Within HSE06, a B–Al defect pair (B(N)–Al(B)) in h-BN in P63/mmc (at the measured lattice, charge -1, spin 1/2, about Cs symmetry, nucleus: N with 2 B at 1.41 Å and 1 Al at 1.77 Å, 3.13 Å from the atom with the most spin, mean of 2 alike) is found to have a p contribution to the site's PAW-sphere spin magnetisation of 0.010 electrons.
Within HSE06, Ti on Zr's site in monoclinic ZrO2 in P21/c (charge -1, spin 1/2, about C1 symmetry, nucleus: O with 2 Zr at 2.01 to 2.12 Å and 1 Ti at 2.05 Å, 2.05 Å from the atom with the most spin) is found to have a p contribution to the site's PAW-sphere spin magnetisation of -0.001 electrons.
Within HSE06, a Ti dopant on a Hf site in HfO2 in Pca21 (charge +2, spin 1, about C1 symmetry, nucleus: O with 1 Ti at 1.91 Å and 2 Hf at 2.23 to 2.54 Å, 2.78 Å from the atom with the most spin) (remark: a lower, rearranged state exists; the electron may be partly the host's own) is found to have a p contribution to the site's PAW-sphere spin magnetisation of 0.411 electrons.
A S–Ga defect pair (S(O)–Ga(Si)) in α-quartz SiO2 (charge +2, spin 1/2, about C1 symmetry, nucleus: O with 2 Si at 1.60 to 1.64 Å, 2.99 Å from the atom with the most spin) was studied in HSE06, where its p contribution to the site's PAW-sphere spin magnetisation equals 0.008 electrons.
A Sc–F defect pair (Sc(Mg)–F(O)) in rocksalt MgO (charge 0, spin 1, about Cs symmetry, nucleus: O with 5 Mg at 2.02 to 2.14 Å and 1 Sc at 2.19 Å, 2.19 Å from the atom with the most spin, mean of 2 alike) was studied in HSE06 (remark: the ground state is unsure), where its p contribution to the site's PAW-sphere spin magnetisation equals 0.021 electrons.
Al on Si's site next to Al on Si's site in HfSiO4 in I41/amd (charge -1, spin 1/2, about Cs symmetry, nucleus: O with 1 Si at 1.63 Å and 2 Hf at 2.11 to 2.30 Å, 2.79 Å from the atom with the most spin, mean of 2 alike) was studied in HSE06 (remark: this charge is never the stable one), where its p contribution to the site's PAW-sphere spin magnetisation equals 0.025 electrons.
Within HSE06, an O–Mg defect pair (O(N)–Mg(Al)) in wurtzite AlN in P63mc (charge +1, spin 1/2, about Cs symmetry, nucleus: N with 4 Al at 1.89 to 1.90 Å, 2.92 Å from the atom with the most spin, mean of 2 alike) is found to have a p contribution to the site's PAW-sphere spin magnetisation of 0.044 electrons.
A Si–Ca defect pair (Si(Al)–Ca(Al)) in α-Al2O3 in R-3c (charge +1, spin 1/2, about C1 symmetry, nucleus: O with 4 Al at 1.84 to 1.98 Å, 2.8 Å from the atom with the most spin) was studied in HSE06, where its p contribution to the site's PAW-sphere spin magnetisation equals 0.020 electrons.
Within HSE06, an In–Be defect pair (In(Ga)–Be(Ga)) in monoclinic Ga2O3 (charge 0, spin 1/2, on the Ga site with 4 O at a mean 1.84 Å and the Ga site with 6 O at a mean 2.00 Å, about C1 symmetry, nucleus: O with 3 Ga at 1.85 to 1.94 Å, 2.77 Å from the atom with the most spin) is found to have a p contribution to the site's PAW-sphere spin magnetisation of 0.018 electrons.
Within HSE06, a Cr dopant on a Ti site in anatase (TiO2) (charge +2, spin 1, about Cs symmetry, nucleus: O with 1 Cr at 1.87 Å and 2 Ti at 2.00 to 2.01 Å, 1.87 Å from the atom with the most spin, mean of 2 alike) (remark: a lower, rearranged state exists; the ground state is unsure) is found to have a p contribution to the site's PAW-sphere spin magnetisation of 0.057 electrons.
Within HSE06, interstitial Rh in β-Si3N4 in P63/m (charge 0, spin 1/2, about C1 symmetry, nucleus: N with 3 Si at 1.75 Å and 1 Rh at 2.38 Å, 2.38 Å from the atom with the most spin) is found to have a p contribution to the site's PAW-sphere spin magnetisation of 0.014 electrons.
Bi on Si's site in Si2N2O in Cmc21 (charge -2, spin 1/2, about C1 symmetry, nucleus: N with 2 Si at 1.67 to 1.68 Å and 1 Bi at 2.24 Å, 2.24 Å from the atom with the most spin) was studied in HSE06 (remark: this charge is never the stable one), where its p contribution to the site's PAW-sphere spin magnetisation equals 0.014 electrons.
A vacancy–Al defect pair (V(O)–Al(Si)) in zircon-type ZrSiO4 (charge 0, spin 1/2, about Cs symmetry, nucleus: O with 1 Si at 1.63 Å and 2 Zr at 2.07 to 2.28 Å, 5.51 Å from the atom with the most spin) was studied in HSE06, where its p contribution to the site's PAW-sphere spin magnetisation equals 0.003 electrons.
A N–Ag defect pair (N(O)–Ag(Zn)) in wurtzite ZnO (charge -1, spin 1/2, about C3v symmetry, nucleus: O with 3 Zn at 1.92 to 1.93 Å and 1 Ag at 2.25 Å, 3.59 Å from the atom with the most spin, mean of 3 alike) was studied in HSE06, where its p contribution to the site's PAW-sphere spin magnetisation equals 0.024 electrons.
Within HSE06, a Sc dopant on a Sn site in rutile SnO2 in P42/mnm (charge +1, spin 1, about C2v symmetry, nucleus: O with 2 Sn at 2.18 Å and 1 Sc at 2.27 Å, with the most spin, mean of 2 alike) is found to have a p contribution to the site's PAW-sphere spin magnetisation of 0.711 electrons.
A vacancy–Ge defect pair (V(La)–Ge(La)) in hexagonal La2O3 (charge -1, spin 1/2, about C1 symmetry, nucleus: O with 1 Ge at 1.76 Å and 3 La at 2.56 to 2.95 Å, 2.66 Å from the atom with the most spin) was studied in HSE06 (remark: this charge is never the stable one), where its p contribution to the site's PAW-sphere spin magnetisation equals 0.072 electrons.